Simulation summary

## Pd1 Pt1 Se2 in C2/m
PBE+D3(BJ) results
Se-site bond length averaged over the 3 nearest neighbours: 2.445 Å